| formula | system | functional | remark | result |
|---|---|---|---|---|
| aqueous cleavage of the Si-Si bond of Si(OSiH3)(SiH3)(OH)-SiH3 (a cluster model of silicon with oxygen) by water | model with 3 extra explicit waters, reacting associatively in pure water | PBE0-D3(BJ)/SMD//B3LYP-D4 | this method missed its lab check | overall free-energy barrier ΔG‡ (25 °C, largest climb from the reactants or any earlier minimum) 82.4 kJ/mol; log10 of the per-bond transition state theory rate in s⁻¹ at 25 °C in pure H2O -1.6 |
| the aqueous cleavage of the Si-Br bond of SiH3-Br by F⁻ | 3 further explicit waters, etchant at 1 mol/L, associative path | ωB97M-V/C-PCM//B3LYP-D4 | this method missed its lab check; rough, as its top isn't a saddle | overall free-energy barrier ΔG‡ (25 °C, largest climb from the reactants or any earlier minimum) 33.8 kJ/mol; log₁₀(k_TST/s⁻¹) per bond (25 °C, [etchant] = 1 M) 6.9 |
| reaction of H2O2 with Hf(OH)2F–OHf(OH)3 (model compound for HfO2) in water that cleaves the Hf–O linkage but not the reagent's O–O bond | +3 explicit H₂O, c(etchant) = 1 mol/L, metal first coordinates the entering group, alternative to the most favorable path found | ωB97M-V/C-PCM//B3LYP-D4 | this method missed its lab check; rough, as a constrained structure stands in for a saddle; the metal has fewer neighbors than in many solids, so may react far more easily than its film; the metal may hold too few waters; ωB97M-V's barriers on metals are below measured ones; forms with a further bridge, which can be much lower, were left out | overall free-energy barrier ΔG‡ (25 °C, largest climb from the reactants or any earlier minimum) 74.3 kJ/mol |
| Ge–Si bond oxidation in Ge(SiH3)(OH)2-SiH3 (SiGe cluster model) by aqueous H2SO5 | 3 additional explicit water molecules, 1 M preassociated etchant, stepwise oxidation | ωB97M-V/SMD//B3LYP-D4 | this method missed its lab check; a lower path may exist; ωB97M-V's barriers for Ge and SiGe are far above those from measured etch rates | overall free-energy barrier ΔG‡ (25 °C, largest climb from the reactants or any earlier minimum) 94.3 kJ/mol; log10 k (Eyring, per bond, k in s⁻¹, 25 °C, 1 M preassociated etchant) -3.7 |